First-principles data

ordered GaTe0.25Se0.75 (space group P3m1) by PET-OMat-S+D3(BJ) (machine-learned potential) (remark: without LO-TO splitting) → top zone-centre optical mode 293 cm-1
ordered In0.5Ga0.5N (space group P3m1) by LDA (remark: without LO-TO splitting) → top zone-centre optical mode 663 cm-1